Computed values

When a neutral C vacancy (site 6 of 7) in Sn2Si6C7Ge (space group R3m) (48-atom cell) is calculated with SCAN+rVV10, the density of states N(E) averaged over approximately EF ± 0.4 eV is 0.116 states/eV per atom.
We ran r2SCAN+rVV10 on a neutral Ba self-interstitial (Baᵢ) in cubic IrScBa₂O₆ (space group Fm3̄m, #225) (30-atom cell) and found that its density of states N(E) averaged over approximately EF ± 0.4 eV is 0.244 states/eV per atom, its spin polarization P close to the Fermi level is -72.33 %, its total magnetic moment per cell is 3.997 Bohr magnetons and its maximum local spin moment is 0.858 Bohr magnetons.
We ran optB88-vdW on substitutional H on the O site (H_O) (4-fold site) in orthorhombic Zr₃GeO₈ (space group Fmm2, #42) (1 in 16) and found that its total magnetic moment per cell is 1 Bohr magnetons and its maximum local spin moment is 0.236 Bohr magnetons.
We ran LDA on a neutral Y-on-Sc antisite in Y3Sc2 (space group R-3m) (35-atom cell) and found that its density of states N(E) averaged over approximately EF ± 0.4 eV is 1.705 states/eV per atom.